vdW-DF2 predicts that SiCl₂ adsorbed on TiN(111) terminated by a NH monolayer that continues the N sublattice (coverage 1.08 per nm², intact) (remark: an idealized termination) has a shortest bond from adsorbate Si to surface N of 1.79 Å.